{"formula": "bixbyite In2O3", "case": "Cd dopant on an In site (Cd_In), charge 0, spin 1/2, on the In site with 6 O at a mean 2.19 Å, about C2 symmetry, nucleus: In with 6 O at 2.13 to 2.24 Å, 2.24 Å from the atom with the most spin, mean of 2 alike", "xc": "DFT-HSE06", "remark": "the isotropic part lacks core polarization", "¹¹⁵In hyperfine A-tensor eigenvalue with the smallest absolute value [MHz]": -72.0, "principal ¹¹⁵In hyperfine coupling constant of intermediate magnitude [MHz]": -73.1, "largest-magnitude principal component of the indium-115 hyperfine interaction [MHz]": -73.4}